Simulation summary

TiNi₆Zn (No. 123) was studied in r2SCAN, where its electronic density of states near the Fermi level (within about 0.4 eV) equals 0.621 states/eV per atom, its electron spin polarization in an energy window around EF equals -52.31 % and its maximum site-projected spin moment equals 0.297 μ_B.

An O dopant on a N site (site 2 of 4) in Sc₇GaN₈ (No. 12) (1 out of 24) was studied in r2SCAN, where its energy of substitution equals -3.21 eV.

A neutral Si antisite on the Sn site in GeSi₃C₃Sn (No. 5) (supercell size: 32 atoms) was studied in mBEEF, where its theoretical largest spacing between adjacent energy levels near the Fermi level equals 0.550 eV and its theoretical electronic gap between occupied and empty levels equals 0.550 eV.

Within PBEsol, La₃Te₂S (No. 164) is found to have an elastic stiffness coefficient c33 of 88.09 GPa, an elastic stiffness coefficient c44 of 57.41 GPa, a Poisson's ratio (Hill) of 0.310, a vL (polycrystal) of 4.072 km/s, a polycrystalline shear wave velocity of 2.138 km/s and a ΘD (elastic) of 229.8 K.

CsLiCd3O4 (Cm) was studied in PBEsol, where its minimum interatomic distance equals 1.955 angstrom.

Nb substituting for Co (6-fold site) in Hf4Co7Ge6 (Im-3m) (1 in 14) was studied in r2SCAN+rVV10, where its electronic density of states near the Fermi level (within about 0.4 eV) equals 0.473 states/eV per atom.

Neutral interstitial Cu in CaRuO₄ (No. 80) (supercell size: 24 atoms, reference: pure elements) was studied in rMS-RPBEl (remark: doubtful: it includes the strain energy of another functional's geometry), where its ΔEf equals 1.24 eV.

Within HISS, Heusler HfPd₂Sn (110) (No. 225) (9.2 Å thick) is found to have an electronic density of states near the Fermi level (within about 0.2 eV) of 0.366 states/eV per atom.